Computed values

a (001)-oriented tetragonal Y₄Ga₂N surface [I4/mmm, #139] (14.8 Å film) was studied in DFT-r2SCAN, where its mean distance to the nearest neighbour equals 2.576 Å, its distance between the film's outermost nuclei equals 12.37 Å and its shortest distance between two atoms equals 2.321 Å.